DFT results

| Crystal | Symmetry | System | Theory | D(E) averaged from about 0.4 eV below to about 0.4 eV above E$_{F}$ [states/eV per atom] |
|---|---|---|---|---|
| Cu$_{3}$Ag$_{2}$Pt | Pmmm, #47 | Cd substitutional on Ag (Cd$_{\mathrm{Ag}}$), substitution level 1/12 | r²SCAN | 0.312 |